| Crystal | Case | Functional | Remark | Result |
|---|---|---|---|---|
| wurtzite AlN(0001) capacitor with short-circuited Pt(111) electrodes | 8 cation planes thick, fcc Pt strained to fit the film, abrupt single-domain model, with 1 N removed and 1 O added for each outermost cation at its top interface, polarized away from the top interface | TASK on r2SCAN+rVV10 geometries | not checked against measurements; an electrode reconstructed; an electrode reconstructed in the reference capacitor | shift of the top interface's electron barrier from the stoichiometric interface's -0.85 eV |
| ferroelectric Pca2_1 ZrO2(111) film sandwiched between Ru(0001) electrodes under short-circuit conditions | 6 cation planes thick, hcp Ru strained to fit the film, abrupt single-domain model, polarization counted from cubic fluorite, with 1/2 O removed and 1/2 N added for each outermost cation at its top interface, polarized toward the top interface | TASK on r2SCAN+rVV10 geometries | not checked against measurements | shift of the top interface's electron barrier from the stoichiometric interface's -0.47 eV |
| wurtzite-type Al0.67Sc0.33N(0001) capacitor with Ti-terminated TiN(111) electrodes at zero bias | 8 cation planes thick, ordered alloy with zigzag chains of the rarer cation, rock-salt TiN strained to fit the film, single domain, with Ga in place of all the outermost cations at its top interface, polarized toward the top interface | r2SCAN+rVV10 | not checked against measurements; the electrode is strained by up to 5.6%; an interface reacted | shift of the top interface's electron barrier from the stoichiometric interface's -1.17 eV |
| metal-ferroelectric-metal stack of (001)-oriented P4mm BaTiO3 and Pt(001) electrodes at zero bias | 17 cation planes thick, ending in BaO, fcc Pt strained to fit the film, abrupt single-domain model, with La in place of all the outermost cations at its top interface, polarized away from the top interface, reached by spontaneous reversal from the opposite polarity | LDA on r2SCAN+rVV10 geometries | not checked against measurements | shift of the top interface's electron barrier from the stoichiometric interface's (with the stoichiometric capacitor polarized the opposite way) 0.03 eV |
| a shorted capacitor of polar (Pca21) Hf0.5Zr0.5O2 (111) between Ir(111) electrodes | 6 cation planes thick, ordered alloy, fcc Ir strained to fit the film, abrupt single-domain model, polarization counted from cubic fluorite, with 1/2 O removed and 1/2 F added for each outermost cation at its top interface, polarized away from the top interface | r2SCAN+rVV10 | not checked against measurements | shift of the top interface's electron barrier from the stoichiometric interface's -0.32 eV |
| ferroelectric Pca2_1 Hf0.5Zr0.5O2(001) film sandwiched between Mo(110) electrodes under short-circuit conditions | 8 cation planes thick, ordered alloy, bcc Mo strained to fit the film, abrupt single-domain model, polarization counted from cubic fluorite, with V in place of all the outermost cations and 1/2 O added for each outermost cation at its top interface, polarized toward the top interface | LDA on r2SCAN+rVV10 geometries | not checked against measurements; sensitive to spin | shift of the top interface's electron barrier from the stoichiometric interface's 0.77 eV |
| a shorted capacitor of wurtzite Al0.67Sc0.33N (0001) between Mo(110) electrodes | 8 cation planes thick, ordered alloy with zigzag chains of the rarer cation, bcc Mo strained to fit the film, abrupt single-domain model, with Sc in place of all the outermost cations at its top interface, polarized away from the top interface | LDA on r2SCAN+rVV10 geometries | not checked against measurements; carriers spilled into the film in r2SCAN+rVV10, so barriers and fields reflect a pinned band edge, not the interface | shift of the top interface's electron barrier from the stoichiometric interface's -1.25 eV |
| ferroelectric Pca2_1 Hf0.5Zr0.5O2(111) film sandwiched between Ru(0001) electrodes under short-circuit conditions | 6 cation planes thick, ordered alloy, hcp Ru strained to fit the film, abrupt single-domain model, polarization counted from cubic fluorite, with Mo in place of all the outermost cations and 1 O added for each outermost cation at its top interface, polarized away from the top interface | RPBE on r2SCAN+rVV10 geometries | not checked against measurements | shift of the top interface's electron barrier from the stoichiometric interface's 0.65 eV |
| short-circuited TiN(111)/Pca2_1-Hf0.5Zr0.5O2(001)/TiN(111) heterostructure with each electrode terminated by its Ti plane | 8 cation planes thick, ordered alloy, rock-salt TiN strained to fit the film, abrupt single-domain model, polarization counted from cubic fluorite, with 1/2 O removed and 1/2 F added for each outermost cation at its top interface, polarized toward the top interface | LDA on r2SCAN+rVV10 geometries | not checked against measurements; the reference film became distorted at an interface | shift of the top interface's electron barrier from the stoichiometric interface's 0.34 eV |
| a shorted capacitor of polar (Pca21) Hf0.5Zr0.5O2 (111) between Pt(111) electrodes | 6 cation planes thick, ordered alloy, fcc Pt strained to fit the film, abrupt single-domain model, polarization counted from cubic fluorite, with 1/2 O removed for each outermost cation at its top interface, polarized away from the top interface | LDA on r2SCAN+rVV10 geometries | not checked against measurements; an electrode reconstructed in the reference capacitor | shift of the top interface's electron barrier from the stoichiometric interface's -0.27 eV |
| short-circuited TiN(111)/Pca2_1-HfO2(001)/TiN(111) heterostructure with each electrode terminated by its Ti plane | 8 cation planes thick, rock-salt TiN strained to fit the film, abrupt single-domain model, polarization counted from cubic fluorite, with 1/2 O added for each outermost cation at its top interface, polarized away from the top interface | RPBE on r2SCAN+rVV10 geometries | not checked against measurements | shift of the top interface's electron barrier from the stoichiometric interface's -0.14 eV |
| shorted metal/AlN/metal structure ((0001)-oriented wurtzite film, Ru(0001) electrodes) | 8 cation planes thick, hcp Ru strained to fit the film, abrupt single-domain model, with 1/3 N removed for each outermost cation at its top interface, polarized toward the top interface | TASK on r2SCAN+rVV10 geometries | not checked against measurements; sensitive to the k-mesh in the reference capacitor | shift of the top interface's electron barrier from the stoichiometric interface's -3.00 eV |